α-cristobalite SiO2(101) with 4.9 single silanols per nm², C atom (in C13H17HfO4; bonded to H, 2 C and Hf; C-C 1.41 to 1.42 Å, C-Hf 2.53 Å; one of 4 alike) of the adsorbed product of the step O-Hf(MeCp)2(OMe)* + O3 → O-Hf(MeCp)(OMe)(MeCpO3)* (earlier: Hf(MeCp)2Me(OMe) binds at O-H and loses Me as CH4), coverage 0.61 per nm² by HSE06 ΔSCF on r²SCAN+rVV10 geometries (remark: not checked against measurements; the product may have lower forms) → core-level C 1s binding-energy shift (relative to C bonded to H, 2 C and Hf in gaseous Hf(MeCp)2Me(OMe), 1.42, 1.42 and 2.50 Å from its heavy neighbours) 0.57 eV
bare Ru(0001) surface, C atom (bonded to 2 C, and to 3 Ru of the surface; one of 2 alike) of intact adsorbed 3-hexyne, at a coverage of 0.99/nm² by RPBE ΔSCF on r²SCAN+rVV10 geometries (remark: not checked against measurements) → core-level C 1s binding-energy shift (relative to C bonded to 2 C in gaseous hexyne, after adding the adsorbate-free surface's work function) -0.77 eV
bare monoclinic HfO2(-111), C atom (bonded to 3 H and C; 2.3 Å above the adsorbate-free surface's top heavy atom) of intact adsorbed AlEt3, coverage 0.76 per nm² by r²SCAN ΔSCF on r²SCAN+rVV10 geometries (remark: not checked against measurements) → ΔBE(C 1s) vs. C bonded to 3 H and C in AlEt3(g) -1.03 eV, initial-state part of the C 1s shift (relative to C bonded to 3 H and C in gaseous AlEt3) 0.08 eV, final-state (screening) part of the C 1s shift (relative to C bonded to 3 H and C in gaseous AlEt3) -1.11 eV
bare Mo(110) surface, C atom (bonded to H and 2 C, and to Mo of the surface; C-C 1.43 to 1.45 Å, C-surface Mo 2.20 Å; one of 2 alike) of intact adsorbed pyridine, at a coverage of 0.89/nm² by PBEsol ΔSCF on r²SCAN+rVV10 geometries (remark: not checked against measurements) → core-level C 1s binding-energy shift (relative to C bonded to H and 2 C in gaseous pyridine, 1.39 and 1.39 Å from its heavy neighbours, after adding the adsorbate-free surface's work function) -1.98 eV
pristine p(2×2)-reconstructed Si(100) with buckled dimers, C atom (in C6H15O3Si; bonded to 2 H, O and C; one of 2 alike) of reacted Si(OEt)4 (split into C6H15O3Si (on Si) and C2H5O (on Si)), at a coverage of 0.85/nm² by PBEsol ΔSCF on r²SCAN+rVV10 geometries (remark: not checked against measurements; other products may be lower; less sure, as electrons probably drifted into a level that the hole pulls down) → core-level C 1s binding-energy shift (relative to C bonded to 2 H, O and C in gaseous Si(OEt)4) 0.77 eV
pristine β-Si$_{3}$N$_{4}$(0001), C atom (bonded to 3 H and C; C-C 1.52 Å) of intact adsorbed acetylacetone (enol), at a coverage of 0.67/nm² by r²SCAN ΔSCF on r²SCAN+rVV10 geometries (remark: not checked against measurements; the surface is metastable, as it has a lower form; at best metastable, as a reacted form is lower) → ΔBE(C 1s) vs. C bonded to 3 H and C in Hacac(g) (heavy neighbor at 1.49 Å) -0.47 eV, initial-state part of the C 1s shift (relative to C bonded to 3 H and C in gaseous Hacac, 1.49 Å from its heavy neighbour) 0.85 eV, final-state (screening) part of the C 1s shift (relative to C bonded to 3 H and C in gaseous Hacac, 1.49 Å from its heavy neighbour) -1.32 eV
Ir(111) with one fcc-bound O atom per four top-layer Ir atoms (2×2 periodicity), C atom (in C2H5Ga; bonded to 2 H, C and Ga) of reacted GaEt3 (split into C2H5Ga (on Ir and O), C2H5 (on O) and C2H5 (on Ir)), at a coverage of 0.98/nm² by PBEsol ΔSCF on r²SCAN+rVV10 geometries (remark: not checked against measurements; other products may be lower) → core-level C 1s binding-energy shift (relative to C bonded to 2 H, C and Ga in gaseous GaEt3, after adding the adsorbate-free surface's work function) -0.24 eV
OH-terminated amorphous Al$_{2}$O$_{3}$ (7.2 OH nm⁻²), C atom (bonded to H and 2 C; C-C 1.38 to 1.43 Å; one of 4 alike) of intact adsorbed MgCp2, at a coverage of 0.90/nm² by r²SCAN ΔSCF on r²SCAN+rVV10 geometries (remark: not checked against measurements; one small patch, and a learned potential made the glass; the surface is metastable, as it has a lower form; partly dissociated, with a bond stretched by over 18%; a bond of the surface opens) → C 1s binding energy shift relative to C bonded to H, 2 C and Mg in gas-phase MgCp2 -1.62 eV, initial-state part of the C 1s shift (relative to C bonded to H, 2 C and Mg in gaseous MgCp2) -0.71 eV, final-state (screening) part of the C 1s shift (relative to C bonded to H, 2 C and Mg in gaseous MgCp2) -0.91 eV